First-principles data

Calculations on Fr2O2Pd (No. 71) with DFT (r2SCAN) yield an average Bader volume of Fr of 31.2 Å^3, an average Bader volume of Pd of 18.2 Å^3 and an average Bader volume of O of 14.1 Å^3.
With r2SCAN+rVV10, we obtain for C8H14O10 (No. 14) an average Bader volume of C of 6.1 Å^3, an average Bader volume of H of 3.5 Å^3 and an average Bader volume of O of 16.8 Å^3.